Computed values

Formula  Space group  Case  Functional  Remark  Result  expt.
barium tritelluride  #113  -  HSE06 with spin–orbit coupling  -  undoped conductivity σ along lattice vector a divided by scattering time τ at 900 K 0.0031 ×10¹⁸ per Ω m s; conductivity-to-relaxation-time ratio (undoped, c direction, 900 K) 0.0025 ×10¹⁸ per Ω m s  -
Ag1 Se3 Sr1 Y1  #63  -  r2SCAN+rVV10  -  pressure derivative of the highest mode frequency 4.2 cm-1/GPa; Grüneisen constant of the highest-frequency vibration 1.11; minimum mode Grüneisen parameter γ_min (ω ≥ 50 cm-1) 0.71; bulk modulus 52 GPa  -
BaV2(P2O7)2  P-1  -  r2SCAN+U  -  mean on-site force constant Φii of Ba 74 N/m; mean on-site force constant Φii of V 341 N/m; mean on-site force constant Φii of P 1009 N/m; mean on-site force constant Φii of O 364 N/m  -
KInP2S7  C2  -  r2SCAN  -  ΔE_hull 0.0 meV atom⁻¹; crystal binding energy relative to isolated atoms 3.43 eV atom⁻¹; mass density 2.59 g/cc  KInP2S7 (phase not stated): density 2.686 g/cm³ (single crystal, calculated from X-ray cell)
Ag2 K1 P1 S4  #121  conduction electrons  r2SCAN with spin–orbit coupling  -  thermopower at 600 K for a doping level of 1e+18 cm⁻³ -414 uV/K; thermopower at 600 K for a doping level of 1e+19 cm⁻³ -223 uV/K; thermopower at 600 K for a doping level of 1e+20 cm⁻³ -80 uV/K  -
thorium nitride bromide  #129  -  r2SCAN+rVV10  -  specific heat capacity at constant volume cV (T = 298 K) 0.198 J/(g K)  -
Ag1 Cu1 Fe2 O4  #187  -  r2SCAN+U  -  rms vibrational amplitude of oxygen in the c direction at 298 K 0.070 Å; square root of the mean-square displacement (MSD) of O along an axis normal to c at 298 K 0.079 Å  -
phosphenic fluoride  #19  -  r2SCAN and r2SCAN+rVV10  signs depend on the cell's orientation  optical-phonon contribution to the Pockels tensor element r41 0.41 pm/V; optical-phonon contribution to the Pockels tensor element r63 0.40 pm/V; optical-phonon contribution to the Pockels tensor element r52 0.35 pm/V  -
AgAuP3  C2/m  -  HSE06 with spin–orbit coupling  -  ratio of electrical conductivity to relaxation time at 300 K without doping 2.8e-05 ×10¹⁸ per Ω m s; ratio of electrical conductivity to relaxation time at 600 K without doping 0.016 ×10¹⁸ per Ω m s; ratio of electrical conductivity to relaxation time at 900 K without doping 0.18 ×10¹⁸ per Ω m s  -
MgInCrO4  P4122  at 300 K  r2SCAN+U  -  100 × F_cubic/F_harmonic at classical thermal displacements 15; percentage share of four-phonon interactions in the scattering of heat-conducting phonons 2; percentage of κ_lat carried by phonon coherences 2  -
La1 O24 Y15  #5  conduction electrons  HSE06 with spin–orbit coupling  -  thermopower at 600 K for a doping level of 1e+18 cm⁻³ -505 uV/K; thermopower at 600 K for a doping level of 1e+19 cm⁻³ -309 uV/K; thermopower at 600 K for a doping level of 1e+20 cm⁻³ -133 uV/K; thermopower at 600 K for a doping level of 1e+21 cm⁻³ -16 uV/K  -
Zn3TeS2  Cc  -  r2SCAN  -  max. EO coefficient rij 2.68 pm/V; (n³r)_max 43.0 pm/V; largest n³r divided by the dielectric constant along the field 4.45 pm/V  -